Co grain-boundary diffusion in fcc Rh along the Σ5 (310)[001] symmetric tilt boundary by PBEsol (remark: the same calculation in r2SCAN missed its lab check) => vacancy-mediated migration barrier of substitutional Co on Rh sites along [001], as an Co–vacancy pair 0.97 eV, vacancy-mediated migration barrier of substitutional Co on Rh sites along [13̄0], as an Co–vacancy pair 1.11 eV